Computed values

When the elementary step SiH<sub>3</sub>CH<sub>3</sub>* → SiH<sub>2</sub>CH<sub>3</sub>* + H* on NiSi<sub>2</sub>(111) (Si termination) with CH<sub>3</sub> pre-adsorbed at 5.2 per nm² (simulation cell of 1.15 nm² in the surface plane) is calculated with harmonic transition-state theory on RPBE//rev-vdW-DF2, the log10 of the reverse rate constant in s⁻¹ at 300 °C, per site at unit coverages is 2.2 and the log10 of the reactive sticking coefficient at 300 °C, neglecting site blocking by the layer is -16.3. When the point defect Cr<sub>Ti</sub> in rutile titanium dioxide (P4<sub>2</sub>/mnm) (spin state with total moment 1 μB for defect charge +1 and 2 μB for defect charge 0) is calculated with HISS (remark: depends on the cell's size; the host also self-traps holes; such values missed their lab check), the vertical photoionisation energy for hole release from charge state +1 is 2.01 eV. We ran DD-PBE0 on HSE06 geometries on the (Ga<sub>Si</sub>–Ni<sub>i</sub>) defect complex in diamond cubic silicon (Fd-3m) (charge 0, spin 1/2, about Cs symmetry, nucleus: Si with 4 Si at 2.34 to 2.36 Å, 4.51 Å from the atom with the most spin, mean of 2 alike) and found that its integrated spin magnetization in the atom's Voronoi volume is 0.022 electrons. When I elimination from adsorbed cyclo[C(CH<sub>3</sub>)(SiI<sub>3</sub>)CHCHCHCH] to cyclo[C(CH<sub>3</sub>)(SiI<sub>2</sub>)CHCHCHCH]* and I* on the ZrSi<sub>2</sub>(021) surface terminated by Si (axes c < a < b) is calculated with harmonic transition-state theory on RPBE//rev-vdW-DF2, the log10 of the reverse rate constant in s⁻¹ at 300 °C, per site at unit coverages is 1.7 and the log10 of the probability of reaction per surface impingement from the gas at 300 °C is -15.2. We ran DFT-r2SCAN on interstitial oxygen near the interface between Al<sub>2</sub>O<sub>3</sub> and Si(001) (5.2 Å into the amorphous Al2O3 from interface 2, the lower (001) face of Si against Al2O3, bonded to 2 Al + 1 O at charge 0, bonded to 3 Al at charge -2, Fermi level at the VBM of Si, against O2 molecules) (remark: one site in one model; not checked against measurements) and found that its formation energy, charge state 0 is 0.19 eV. When the reaction NH3(g) + CH3* → NH2* + CH4(g) (exchange with a surface group; the molecule's H atom bonds to the surface group's C atom, and the rest of the molecule stays on the surface) at a surface Ga atom on otherwise bare GaN(10-10) surface with one Si in the nearest same-type top site not bonded to the site (H bonded to a neighbouring N, A = 1.32 nm² per cell) is calculated with RPBE//r2SCAN+rVV10 (remark: not checked against measurements; a barrierless path may exist; its electronic state is in doubt), the activation energy from the adsorbed state is 1.07 eV, the apparent barrier referenced to separated reactants is -0.19 eV and the ΔE‡_rev (adsorbed products) is 0.59 eV. We ran LC-ωPBE-D3(BJ)/SMD//B3LYP-D4 with no outer waters on the aqueous conversion of [Y(C2H4NO2)(OH)(H2O)5]⁺ (dodecahedral, singlet, ligand bound by 1 amine N and 1 carboxyl O) to [Y(C2H4NO2)(OH)(H2O)4]⁺ (pentagonal bipyramidal, singlet, ligand bound by 1 amine N and 1 carboxyl O) (balanced by liquid water; ligand, in any protonation state: glycinate) (remark: not checked against measurements) and found that its standard Gibbs energy change at 25 °C is -9.3 kJ/mol. When a C atom (bonded to H, N and C; one of 2 alike) of intact adsorbed pyridine on (001)-oriented monoclinic HfO<sub>2</sub> after surface hydroxylation (7.6 × 10¹⁴ OH/cm² in bridging sites) (surface coverage 0.95 nm⁻²) is calculated with PBEsol ΔSCF on r2SCAN+rVV10 geometries (remark: its lab check passed, but had no case like this), the C 1s core-level binding energy (CLBE, from the surface's pre-adsorption vacuum level, aligned to one measured peak) is 291.06 eV. When a C atom (in a molecule with no bond to the surface; bonded to 2 H and 2 C) of intact adsorbed EtCOOH on Si<sub>3</sub>N<sub>4</sub>(0001) (β phase, NH<sub>2</sub>: 6.0 nm⁻², NH: 6.0 nm⁻²) (surface coverage 0.67 nm⁻²) is calculated with r2SCAN on r2SCAN+rVV10 geometries, the ground-state Bader charge of C is 0.00 e, the Bader charge of C with the core hole (hole charge included) is -1.07 e and the adsorbate's uptake of Bader electrons in response to core ionisation (overstates the charge transfer) is 0.07. We ran r2SCAN with a full core hole on an O atom (neighbours Ga at 1.83 Å (which has 4 O), Ga at 1.85 Å (4 O), In at 2.09 Å (6 O); 3.5 Å from the defect) at an O vacancy (charge +2; the missing O was bonded to 1 In and 2 Ga; nearest metals In at 2.4 Å, Ga at 2.5 Å, Ga at 2.6 Å, Ga at 2.8 Å and Ga at 3.2 Å) in amorphous In-Ga mixed oxide with a molar In-to-Ga ratio of 1:2 (broadened by 1 eV, energy scale aligned to the experimental peak of ZnO) (remark: not checked against measurements; a learned potential made the glass; includes a lasting rearrangement of the glass) and found that its O K-edge absorption cross section at the 1st of 3 peaks is 0.97 Mb, its cross section at the 2nd of 3 maxima in the O K-edge NEXAFS is 1.14 Mb and its peak absorption cross section σ<sub>peak</sub> at the oxygen K edge (3rd peak out of 3) is 0.39 Mb. We ran CCSD(T)//ωB97X-D3(BJ) on the gas-phase dissociative electron attachment e⁻ + SiF3(NHtBu) → SiF2(NHtBu)⁻ + F (remark: not checked against measurements) and found that its thermochemical onset at 0 K is 5.33 eV. When the point defect Bi<sub>La</sub> in A-lanthanum oxide (spin state with total moment 1 μB for defect charge -1 and 0 μB for defect charge -2) is calculated with DFT-HSE06 (remark: one charge is never the lowest (negative U); the same atoms are lower as another defect; such energies were too low in their lab check), the E<sub>em</sub> for electron capture at q = -1 (vertical, if radiative) is 0.35 eV and the vertical absorption energy for exciting an electron from the defect at charge -2 to the conduction band is 2.68 eV. We ran r2SCAN ΔSCF on an O atom (neighbours Ga at 1.80 Å (which has 4 O), In at 2.05 Å (5 O), In at 2.21 Å (6 O)) in amorphous In-Ga oxide (In:Ga = 1:1) (defect-free, quenched sample 8) (remark: not checked against measurements; a learned potential made the glass) and found that its XPS chemical shift ΔE<sub>b</sub> of the O 1s level relative to its mean in the defect-free film is -0.01 eV. We ran BEEF-vdW on rev-vdW-DF2 geometries on an ordered monolayer of the phosphonic acid C6H7O3P (R-PO(OH)2 → RPO3* + H2, R = phenyl) on bare Al(111) (3.63 molecules per nm², 1 per cell) (remark: not checked against measurements) and found that its bare-substrate work function is 4.29 eV. When Re migration by the vacancy mechanism in TiB2 (P6/mmm) (on Ti's site, paired with a vacancy of Ti) is calculated with DFT-r2SCAN (remark: not checked against measurements; activation energies built on it missed their lab check), the E<sub>m</sub> in the (001) plane is 7.00 eV, the upper bound on the migration barrier for three-dimensional diffusion is 9.09 eV and the peak energy of the highest impurity–vacancy exchange step, measured from the most strongly bound impurity–vacancy pair is 7.00 eV. When the etch step (*Ge)2(*GeH)Ge• + Cl2(g) → (*Ge)2(*GeH)GeCl + Cl(g) (the dangling bond taking Cl from Cl2) on H-terminated Ge(100)-(2×1) (one H per dimer atom) (periodic slab with a lateral area of 1.28 nm²) is calculated with r2SCAN+rVV10 (remark: this method missed its lab check on barriers; no saddle was found; semilocal DFT tends to lower or remove radicals' barriers; the barrier from the intact adsorbed state is unknown), the reaction barrier relative to the initial structure of the pathway is 0.00 eV.